1. TaMoRe<sub>2</sub> [P2/m, No. 10]: DFT (PBE) mean Mo-site bond distance (CN = 8) 2.738 Å
2. Cr<sub>3</sub>MoAs<sub>4</sub> [P2/m, No. 10]: DFT (PBEsol) mean Mo-site bond distance (CN = 8) 2.625 Å